DFT results

DD-r2SCANH with spin-orbit coupling gives ordered ZnTe$_{0.8}$S$_{0.2}$ [No. 119] an excess of the smallest direct bandgap over the fundamental bandgap at the DD-r2SCANH level of 0.00 eV. r2SCAN+U+rVV10 predicts that KVHCl$_{2}$ [No. 63] has a ΔH$_{f}$ of -1.36 eV atom⁻¹. r²SCAN gives Fe$_{4}$ZrN$_{5}$ [No. 82] a calculated E$_{gap}$ of 0.00 eV. r2SCAN+rVV10 gives cobalt sulfoantimonide [No. 198] a density ρ of 7.21 g/cm3, an energy relative to competing phases of 18 meV per atom and a cohesive energy of 4.01 eV atom⁻¹. When it is measured, the density is 7.08 g/cm³ (ullmannite type, high-pressure modification, 298 K, X-ray density).